LAK on r2SCAN geometries gives an In atom (bonded to 6 O at 2.11 to 2.31 Å) in a-In–Ga–Zn–O with cation ratio In:Ga:Zn = 2:1:3 (defect-free, quenched sample 4) (remark: such values missed their lab check, which had only other elements; a learned potential made the glass) a quadrupole coupling C_Q of ¹¹⁵In of 208 MHz.

r2SCAN meta-GGA predicts that interstitial Cl (Clᵢ) diffusion in zirconium diboride (P6/mmm, no. 191) (at the highest saddle for diffusion in three dimensions, Cl next to 2 B) (remark: rough, from a coarse k-mesh) has a relaxation volume of 24.1 Å³.

rev-vdW-DF2 with HSE06 band edges predicts that an In dopant on an Al site in Al₄Sb₃As (P4̄3m, no. 215) (an ordered alloy, with the pure elements as reservoirs) (remark: not checked against measurements) has a formation energy with Fermi level in mid gap of 0.46 eV and a most stable charge with Fermi level in mid gap of 0.00 e.

r2SCAN ΔSCF on r2SCAN+rVV10 geometries gives a C atom (in a molecule with no bond to the surface; bonded to 3 H and Si; one of 3 alike) of intact adsorbed SiMe3(OH) on SiO₂(101) (α-cristobalite, single SiOH: 4.9 nm⁻²) (coverage 0.61 per nm²) (remark: not checked against measurements) a core-level C 1s binding-energy shift (relative to C bonded to 3 H and Si in gaseous SiMe3(OH)) of 0.10 eV, an initial-state part of the C 1s shift (relative to C bonded to 3 H and Si in gaseous SiMe3(OH)) of 0.61 eV and a final-state (screening) part of the C 1s shift (relative to C bonded to 3 H and Si in gaseous SiMe3(OH)) of -0.51 eV.

r2SCAN meta-GGA gives V_Al near the interface of coherently strained Al₀.₅Ga₀.₅N on GaN(0001) (1.0 Å into the Al0.5Ga0.5N from interface 2, the N face, (000-1), of GaN against Al0.5Ga0.5N, at a site bonded to 4 N) (remark: one site in one model; the same calculation in HSE06 missed its lab check) a transition level above valence band of GaN (0/-1) of 0.84 eV, a transition level above valence band of GaN (-1/-2) of 1.28 eV and a transition level above valence band of GaN (-2/-3) of 1.61 eV.

ωB97M-V/C-PCM//B3LYP-D4 gives the reaction in water in which the ClO⁻ anion oxidizes the Si–H bond of SiH₃-H (3 further explicit waters, etchant at 1 mol/L, multistep oxidation) (remark: this method missed its lab check) a Gibbs energy of the reactant complex relative to the separated reactants (25 °C) of 39.8 kJ/mol, a Gibbs energy of the intermediate relative to the separated reactants (adduct, 25 °C) of 45.7 kJ/mol, a Gibbs energy of the second transition state relative to the separated reactants (H-O forms, Si-H breaks and O-Cl breaks, 25 °C) of 90.4 kJ/mol and a Gibbs energy of the product complex relative to the separated reactants (25 °C) of -383.0 kJ/mol.

PBE0-D3(BJ)/SMD//B3LYP-D4 predicts that CH₃C(O)OOH + GeF₂(OH)(GeH₃) → CH₃COOH + GeF₂(OH)(OGeH₃) (in water) (undissociated molecules at 1 mol/L in pure water, no explicit solvent) (remark: checked against only a few measurements) has a Gibbs energy of reaction at 25 °C of -326.3 kJ/mol.

DD-r2SCAN gives the Ga-vacancy pair (Ga_In–V_In) in c-indium(III) oxide (on the In site with 6 O neighbours at a mean 2.19 Å and the In site with 6 O neighbours at a mean 2.19 Å, net spin 2 μB at charge +1 and 1 μB at charge 0) (remark: the same atoms are lower as another defect; the host also self-traps holes; from an extrapolated curve; such barriers missed their lab check, and real ones can be far lower) a classical capture barrier from the configuration-coordinate curves (hole capture at charge 0) of 0.04 eV.

rev-vdW-DF2 predicts that Si₂H₆ on Ni/Si-terminated NiSi(111) with 2.6 preadsorbed PF₃ per nm² (1.16 nm² cell) has a longest Si-H bond length within the adsorbate of 1.51 Å and a Si-Si bond length within the adsorbate of 2.35 Å.

BEEF-vdW on rev-vdW-DF2 geometries gives an ordered monolayer of the phosphonic acid C12H27O3P (R-PO(OH)2 → RPO3H* + ½ H2, R = dodecyl) on pristine (110) facet of Cu (4.46 molecules per nm², 2 per cell) (remark: not checked against measurements; a thicker slab binds a little more weakly) a reaction energy per molecule (from the uncoated surface and the gas, negative if favourable) of -2.09 eV.

r2SCAN+rVV10 gives a single Fe adatom at an A step (with a square microfacet) of Au(111) (remark: this method missed its lab check on metal adatoms; the adatom is metastable, as it's lower once it enters or rearranges the surface) an adsorption energy at the step's foot, from the free atom (negative if bound) of -3.927 eV.

ωB97M-V/SMD//B3LYP-D4 predicts that the SiO₂ cluster model Si(OH)₂F-OSi(OH)₃ in the intermediate state of its Si–O bond-breaking reaction with HF₂⁻ in water (2 further explicit waters, etchant at 1 mol/L, associative path; at this point: adduct) has a Si-O Wiberg bond order (bond to the leaving group) of 0.66, an intrinsic atomic orbital charge on the central Si of 1.96 e and an intrinsic atomic orbital charge on the leaving O of -1.03 e.

HSE06 on r2SCAN+rVV10 geometries predicts that tetragonal P42/nmc HfO₂ with La substituting 6.25% of the cation sites and H substituting 3.12% of the anion sites (stress-free, one quasi-random Hf30La2O62H2 cell) (remark: the same calculation in r2SCAN+rVV10 missed its lab check; the tetragonal cell is distorted, and is tetragonal only on average) has an energy relative to the polar Pca21 phase of 57.6 meV per formula unit.

r2SCAN ΔSCF on r2SCAN+rVV10 geometries gives a C atom (in C8H21N2Si; bonded to 3 H and C, and to Cu of the surface) of reacted SiH2(NHtBu)2 (split into C8H21N2Si (on Cu and O) and OH (with O from the slab, with no bond to the surface)) on bare Cu2O(111) (coverage 0.81 per nm²) (remark: not checked against measurements; another termination may be more stable; the surface is metastable, as it has a lower form; includes a rearrangement of the slab; other products may be lower) a core-level C 1s binding-energy shift (relative to C bonded to 3 H and C in gaseous SiH2(NHtBu)2) of -0.10 eV, an initial-state part of the C 1s shift (relative to C bonded to 3 H and C in gaseous SiH2(NHtBu)2) of 2.09 eV and a final-state (screening) part of the C 1s shift (relative to C bonded to 3 H and C in gaseous SiH2(NHtBu)2) of -2.19 eV.

binary-encounter-Bethe (BEB) theory on G0W0 levels//ωB97X-D3(BJ) gives gaseous CH2Cl (name: chloromethyl radical) (remark: not checked against measurements) a total electron-impact ionization cross section at 10 eV of 0.0906 Å², a total electron-impact ionization cross section at 12 eV of 0.269 Å², a total electron-impact ionization cross section at 15 eV of 0.930 Å², a total electron-impact ionization cross section at 20 eV of 2.34 Å², a total electron-impact ionization cross section at 30 eV of 4.38 Å² and a total electron-impact ionization cross section at 50 eV of 6.01 Å².

binary-encounter-Bethe (BEB) theory on G0W0 levels//ωB97X-D3(BJ) predicts that gaseous O3 (name: ozone) (remark: not checked against measurements; spin-contaminated) has a total electron-impact ionization cross section at 200 eV of 3.99 Å², a total electron-impact ionization cross section at 500 eV of 2.59 Å² and a total electron-impact ionization cross section at 1000 eV of 1.64 Å².

DD-r2SCAN predicts that C on Ge's site next to N on Ge's site in diamond-cubic Ge (Fd-3m) (net spin 1 μB at charge 0 and 0 μB at charge -1) (remark: such values missed their lab check) has an emission width at 0 K (electron capture at charge 0) of 0.11 eV and an emission width at 0 K (hole capture at charge -1) of 0.11 eV.

rev-vdW-DF2 predicts that atomic H adsorbed on Si-terminated IrSi(011) (axes b < a < c) precovered with 5.7 F per nm² (1.57 nm² cell) (remark: the surface itself rearranges; an adsorbed state may be short-lived; the layer has a lower arrangement that the search missed) has a shortest bond from adsorbate H to surface Ir of 1.59 Å.

ωB97M-V/C-PCM//B3LYP-D4 predicts that the breaking of the Si–O bond by aqueous H₃PO₄ plus H₃O⁺ in a Si(NH₂)₂(OH)-OSiH₃ cluster representing silicon oxynitride (3 further explicit waters, etchant at 1 mol/L, its parts already together, associative path) (remark: this method missed its lab check) has a Gibbs energy of the third intermediate relative to the separated reactants (adduct, 25 °C) of -13.3 kJ/mol, a Gibbs energy of the fourth intermediate relative to the separated reactants (adduct, 25 °C) of -78.8 kJ/mol, a Gibbs energy of the fifth transition state relative to the separated reactants (Si-O forms, 25 °C) of -53.9 kJ/mol, a Gibbs energy of the fifth intermediate relative to the separated reactants (adduct, 25 °C) of -78.6 kJ/mol, a Gibbs energy of the sixth intermediate relative to the separated reactants (adduct, 25 °C) of -81.0 kJ/mol and a Gibbs energy of the seventh intermediate relative to the separated reactants (adduct, 25 °C) of -64.3 kJ/mol.

HISS gives C interstitial near the amorphous HfO₂/amorphous InGaZn₄O₇ interface (0.4 Å into the amorphous HfO2 from interface 2, bonded to 3 O at charge +4, bonded to 2 O + 1 Zn at charge +2) (remark: one site in one model; one charge is only metastable; not converged with the cell's size; its depth differs with its charge; the same calculation in HSE06 missed its lab check) a transition level above valence band of amorphous InGaZn4O7 (+4/+3) of 4.68 eV and a transition level above valence band of amorphous InGaZn4O7 (+4/+2) of 3.65 eV.

HSE06 on r2SCAN geometries predicts that an In atom (bonded to 5 O; 3.73 Å from the defect) at interstitial H (charge +1; as a hydroxyl; nearest metals Zn at 2.4 Å, Zn at 2.4 Å, Zn at 2.7 Å, In at 2.8 Å and Ga at 2.9 Å) in amorphous InGaZnO4 of low density (5.24 g/cm³) (remark: such values missed their lab check, which had only other elements; a learned potential made the glass; includes a lasting rearrangement of the glass; the sign means little, as η is near 1) has a quadrupole coupling C_Q of ¹¹⁵In of 239 MHz.

transition-state theory on rev-vdW-DF2//r2SCAN+rVV10 predicts that the reaction Si-H* + BCl3 → Si-Cl* + BHCl2 (ligand's swap with surface hydrogen) on H-saturated Si(100)-2×1 (two H per dimer, one on each Si) (1.18 nm² cell) (remark: not checked against measurements) has a log10 of the rate of crossing the barrier in s⁻¹ (from the gas at 1 Torr, per free site, 100 °C) of -3.1, a log10 of the rate of crossing the barrier in s⁻¹ (from the gas at 1 Torr, per free site, 200 °C) of -2.2, a log10 of the rate of crossing the barrier in s⁻¹ (from the gas at 1 Torr, per free site, 300 °C) of -1.6, a log10 of the rate of crossing the barrier in s⁻¹ (from the gas at 1 Torr, per free site, 400 °C) of -1.1, a log10 of the rate constant of crossing the barrier in s⁻¹ (from the adsorbed state, 100 °C) of 4.2 and a log10 of the rate constant of crossing the barrier in s⁻¹ (from the adsorbed state, 200 °C) of 5.7.

DFT-LDA predicts that HfO₂:Ca,Ta (6.25 and 12.5 cat%, respectively) in the monoclinic P21/c phase (stress-free, one quasi-random Hf26Ta4Ca2O64 cell) (remark: not checked against measurements) has a shortest edge of the pseudocubic cell of 5.053 Å, a middle edge of the pseudocubic cell of 5.139 Å and a longest edge of the pseudocubic cell of 5.212 Å.

rev-vdW-DF2 gives an ordered monolayer of the phosphonic acid C6H7O3P (R-PO(OH)2 → RPO3H* + H*, R = phenyl, H* on a surface anion) on bare (001)-oriented monoclinic ZrO₂ surface (3.73 molecules per nm², 1 per cell) (remark: this kind of calculation missed its lab check; such tilts were far too large; includes a rearrangement of the surface) a tilt of the tails from the surface normal of 39 degrees.

DD-r2SCAN gives a Ni dopant on a B site in c-boron arsenide (net spin 2 μB at charge -1 and 1 μB at charge -2) a mass-weighted displacement ΔQ between the charge states (-1/-2) of 1.78 amu^½ Å and a largest displacement of an atom between the charge states (-1/-2) of 0.12 Å.

RPBE//r2SCAN+rVV10 gives the reaction MeOH → OMe* + H* (dissociative adsorption) on clean monoclinic HfO₂ (1̄11) surface (1.31 nm² cell) (remark: not checked against measurements) an adsorption energy before reaction (negative if bound) of -0.58 eV and a reaction energy (from the separated reactants to the product) of -0.63 eV.

a mean-field microkinetic model on rev-vdW-DF2 (worse than guessing on published processes) predicts that thermal atomic layer deposition of Al₃Sc from ScBr₃ followed by Al(CH₃)₃ on the mixed Al/Sc-terminated Al₃Sc(111) surface (doses: 10 Pa for 2 s then 100 Pa for 10 s, with 5 s purges) (remark: this model missed its lab check; saturation is unsure, as dense layers rebuild the surface; no growth of Al3Sc, with solid C favoured; that may be false, as this functional puts deposition too far uphill; the co-reactant alone keeps depositing its own metal; not yet steady) has a net Al growth per cycle (400 °C) of 0.60 atoms/nm².

transition-state theory on r2SCAN+rVV10 predicts that the reaction Ge-Ge + CH3OH → Ge-OCH3 + H-Ge of one molecule with one Ge-Ge bond in vitreous GeSe (at one 2.72 Å bond picked as typical, with the attacked Ge bonded to 2 Se and 1 Ge, and the leaving Ge to 2 Se and 2 Ge at angles of 114°, 115° and 127° to the bond) (remark: not checked against measurements; a learned potential made the glass; no tunnelling or back reaction) has a log10 of the prefactor in s⁻¹ (including the zero-point term, 25 °C) of 14.8, a log10 of the rate constant in s⁻¹ (once the molecule is beside the bond, 400 °C) of 3.6, a log10 of the prefactor in s⁻¹ (including the zero-point term, 400 °C) of 13.5, a log10 of the rate constant in s⁻¹ (once the molecule is beside the bond, 900 °C) of 7.5 and a log10 of the prefactor in s⁻¹ (including the zero-point term, 900 °C) of 13.2.

ωB97M-V//ωB97X-D3(BJ) predicts that an intermediate of the gas-phase protolysis Ru(Me-amd)2(CO)2 + HCl → Ru(Me-amd)Cl(CO)2 + HMe-amd (singlet, whose only reacting bonds are the old Ru-N and the new H-N; HMe-amd: N,N'-dimethylacetamidine, Me-amd: N,N'-dimethylacetamidinate) (remark: not checked against measurements) has an enthalpy at 298 K relative to the separated reactants of -43.2 kJ/mol.

r2SCAN on r2SCAN+rVV10 geometries predicts that reacted atomic N (turned into NH (with H from the slab, on O)) on hydroxylated α-Al2O3(0001), with 15.3 bridging OH per nm² (coverage 0.73 per nm²) (remark: other products may be lower) has a shift of the vacuum level by the adsorbate (relative to the adsorbate-free surface) of 0.31 eV.

DD-r2SCAN predicts that Y on Al's site next to Zn on Al's site in wurtzite AlN (P63mc) (in its lowest form at each charge) (remark: not checked against measurements) has a lowest principal value of the elastic dipole (positive if it expands the crystal) (charge 0) of 14.8 eV, a middle principal value of the elastic dipole (positive if it expands the crystal) (charge 0) of 24.7 eV and a highest principal value of the elastic dipole (positive if it expands the crystal) (charge 0) of 26.0 eV.

RPBE//rev-vdW-DF2 predicts that atomic Cl adsorbed on Co/Si-terminated CoSi(100) precovered with 15.4 H per nm² (1.17 nm² cell) (remark: the same calculation in rev-vdW-DF2 missed its lab check on clean surfaces) has an adsorption energy (negative if bound) of -2.40 eV and a change in adsorption energy from the clean surface (positive if weaker) of 0.61 eV.